Within r2SCAN, carbon in an interstitial position in monoclinic O₂Zr (defect charge of +4) (remark: such values missed their lab check) is found to have an O 1s BE(defective) − BE(pristine), initial state only, 2-atom mean for the lower-valued of 2 kinds of site at 1.3 Å from the defect centre of 3.52 eV, an initial-state O 1s core-level binding energy shift relative to the pristine crystal for an atom 1.3 Å from the defect center (higher value of 2 inequivalent site types at that distance) of 3.56 eV, an initial-state chemical shift of the oxygen 1s binding energy for one atom 2.6 Å from the centre of the defect, referenced to the perfect lattice of 0.75 eV, an initial-state O 1s core-level shift (CLS, binding-energy scale) from the perfect lattice for one atom in the shell 2.9 Å from the defect center, ranked 3rd of the shell's 3 site classes by decreasing value of 0.46 eV, an O 1s BE(defective) − BE(pristine), initial state only, single atom, 2nd highest value of 3 kinds of site at 2.9 Å from the defect centre of 0.70 eV and an O 1s binding energy shift from the defect-free crystal in the initial-state approximation, for one atom 2.9 Å from the defect centre (highest value of 3 site types at this distance) of 0.76 eV.
Within r2SCAN, an oxygen divacancy (V(O)–V(O)) in HfO₄Zr in Pc (polar o-phase, (001) planes stacked Hf/Zr/Hf/Zr, q = 0, O site with 2 × d(Hf–O) of 2.12–2.24 Å and 2 × d(Zr–O) of 2.15–2.26 Å) (remark: such values missed their lab check) is found to have an initial-state chemical shift of the oxygen 1s binding energy for one atom 2.3 Å from the centre of the defect, referenced to the perfect lattice of 0.15 eV, an initial-state O 1s core-level binding-energy shift relative to the perfect crystal (single atom 2.7 Å from the defect center, lower value of the 2 inequivalent sites at that distance) of 0.05 eV, an initial-state O 1s core-level binding energy shift relative to the pristine crystal for an atom 2.7 Å from the defect center (higher value of 2 inequivalent site types at that distance) of 0.19 eV, an initial-state O 1s core-level binding-energy shift relative to the perfect crystal (single atom 2.9 Å from the defect center, lower value of the 2 inequivalent sites at that distance) of 0.09 eV, an initial-state O 1s core-level binding energy shift relative to the pristine crystal for an atom 2.9 Å from the defect center (higher value of 2 inequivalent site types at that distance) of 0.17 eV and an initial-state chemical shift of the oxygen 1s binding energy for one atom 3.0 Å from the centre of the defect, referenced to the perfect lattice of 0.10 eV.